First-principles data

crystal & case & theory & remark & total energy relative to the perovskite end members (0.5 SrTiO$_{3}$ + 0.5 SrZrO$_{3}$) [meV per formula unit] \\
\hline
SrTiO$_{3}$/SrZrO$_{3}$ superlattice (perovskite structure, (110) orientation) & repeating sequence of 1 then 1 cation planes, unstressed cell & DFT-LDA & not checked against measurements & 110.4 \\